DFT results

DFT-r2SCAN predicts that an O atom (bonded to 1 In, 1 Ga and 1 Zn; 3.13 Å from the defect) at an O vacancy (charge +2; the missing O was bonded to 2 In and 2 Ga; nearest metals Ga at 2.2 Å, In at 2.3 Å, Ga at 2.3 Å, In at 2.7 Å and Zn at 3.0 Å) in InGaZnO4 in the amorphous state (remark: such values missed their lab check; a learned potential made the glass; includes a lasting rearrangement of the glass) has a quadrupole coupling C_Q of ¹⁷O of 4.02 MHz and a field-gradient asymmetry η of 0.53.